We ran GGA-PBEsol on W₄BC (P2/c, monoclinic) ((100) plane strained biaxially by +1.5%) and found that its DOS within ~0.4 eV of E_F is 0.437 states/eV per atom, its total energy per atom referenced to zero strain is 8.710 meV atom⁻¹ and its avg. in-plane stress (+ = tension) is 7.421 GPa.

We ran rev-vdW-DF2 on Pd₂NCl (P6̄m2, hexagonal) and found that its DOS within ~0.4 eV of E_F is 0.881 states/eV per atom.

When Mn₁₆GaGe (C2/m, monoclinic) is calculated with r²SCAN-L, the DOS within ~0.4 eV of E_F is 1.204 states/eV per atom.

We ran BEEF-vdW on Ir₇GeSi₆ (P4/mmm, tetragonal) and found that its DOS within ~0.4 eV of E_F is 0.479 states/eV per atom.